Calculated properties

According to LAK on r²SCAN geometries, an O atom (bonded to 2 In and 2 Zn; 3.53 Å from the defect) at interstitial H (charge +1; as a hydroxyl; nearest metals Zn at 2.5 Å, Zn at 2.6 Å, Zn at 2.6 Å, In at 2.7 Å and In at 3.2 Å) in underdense amorphous InGaZnO4 of density 5.24 g/cm³ (remark: such values missed their lab check; a learned potential made the glass; includes a lasting rearrangement of the glass) has a ¹⁷O quadrupole coupling constant (C_Q) of -1.54 MHz.